Simulation summary

| Compound | System | Theory | Remark | E_rel with respect to O_ads [eV] |
|---|---|---|---|---|
| subsurface O_i in MoSi2(112) (tetragonal, Si termination) | most favorable subsurface site in the 2.15–4.3 Å depth range for the most weakly adsorbed atom at a coverage of 9.7 O atoms per nm² (8 per supercell), the rest left on the surface | BEEF-vdW on rescaled rev-vdW-DF2 geometries | the same calculation in rev-vdW-DF2 missed its lab check on pure metals; the layer reconstructs the surface, and other reconstructions may be lower; reference state: metastable, as a structure with another adatom moved lies lower | 3.83 |
| interstitial O atom in the subsurface layers of the Ni/Si-terminated NiSi(010) slab | axes b < a < c, weakest-bound atom of a 5.2 O atoms/nm² adlayer (3 per cell), rest left on the surface, most stable site within 2.15 Å below the surface | RPBE on rescaled rev-vdW-DF2 geometries | the same calculation in rev-vdW-DF2 missed its lab check on pure metals; a whole plane shifted sideways, so it may depend on the slab's size; metastable, as a structure with a displaced host atom lies lower | 2.01 |
| Al-terminated NiAl(100) with subsurface interstitial O | weakest-bound O at 10.6 atoms/nm² (7/cell), most stable subsurface site at depth ≤ 2.15 Å, others still adsorbed | rev-vdW-DF2 | this method missed its lab check on pure metals; the layer reconstructs the surface, and other reconstructions may be lower; a whole plane shifted sideways, so it may depend on the slab's size; metastable, as a structure with a displaced host atom lies lower; reference state: metastable, as a structure with a displaced host atom lies lower | 1.39 |